Compound  Symmetry  System  Method  net spin moment [μ_B/atom]
MnRhP (manganese rhodium phosphide)  Pnma  (001) surface plane, 7.0 Å thick film  DFT-r2SCAN  1.29
MnCoTe2 (manganese cobalt telluride)  P-4m2  sheet, 1 monolayer  DFT-HSE06  1.50
BaAgVTe3 (barium silver vanadium telluride)  P21/m  (100) surface plane, 7.8 Å thick film  DFT-r2SCAN  0.33
ZrNbMn2 intermetallic  Fm-3m  (110) surface plane, 6.5 Å thick film  MS-PBEl  0.84